First-principles data

[DFT (PBEsol)] Mg3HgTe4 (P-43m): formation energy = -0.65 eV per atom
[DFT (PBE)] Al11GeH36 (C2/m) (remark: doubtful: the moment doesn't fit the electron count, so bands are partly filled on this k-mesh): calculated widest gap near the Fermi level = 1.903 eV, calculated gap between filled and empty levels = 0.000 eV
[r2SCAN meta-GGA] hexagonal Na3P (P63/mmc), (0001) surface, 13.2 Å film: electron affinity = 1.77 eV
[HSE06@PBE] ordered In0.5Al0.5P (Pmn2_1, No. 31), (100) surface, thickness t = 6.0 Å: calculated smallest direct gap = 2.161 eV; vs experimental value: In0.5Al0.5P (alloy, F-43m): smallest direct gap = 2.61 eV (film, 6e+17 carriers per cm³, p-type cladding layer in laser structure, photoreflectance)
[MACE-MPA-0 (machine-learned potential)] LaAuGe (P6_3mc, No. 186), (11-20) surface, thickness t = 6.7 Å: surface energy = 1.05 J/m²
[PBE0] Sc2GaAlO6 (R3, No. 146): calculated band gap = 6.98 eV
[r²SCAN+D3(BJ)] PbZrBr6 (P312, No. 149): calculated band gap = 2.92 eV
[DFT (PBEsol)] Ge3C (P3m1), neutral H interstitial, 36-atom cell, C-rich (remark: doubtful: it includes the strain energy of another functional's geometry): formation energy = -0.32 eV
[PET-OMat-S+D3(BJ) (machine-learned potential)] Li3AlGa2S6 (C2, No. 5): formation energy = -1.02 eV per atom
[DFT (PBE)] Bi2O2Se (I4/mmm), neutral Bi vacancy, 25-atom cell: mean outward shift of the defect site's first shell of neighbours = 0.179 Å, largest shift of a host atom = 0.180 Å
[DFT-LDA] CoNi2Si6 (Immm, No. 71), (110) surface, thickness t = 9.3 Å (remark: doubtful: it includes the strain energy of another functional's geometry): surface energy = 1.50 J/m²
[PET-OMat-S (machine-learned potential)] MgZn3Si4N8 (P1, No. 1): shear modulus (Hill average) = 114.7 GPa, Young's modulus (Hill average) = 284.1 GPa, highest zone-centre vibration of the computed cell = 918.5 cm⁻¹, energy of mixing from MgSiN2 and ZnSiN2 in the Pna21 structure = -2.042 meV/atom, Poisson's ratio (Hill average) = 0.238, longitudinal speed of sound in a polycrystal = 8.772 km/s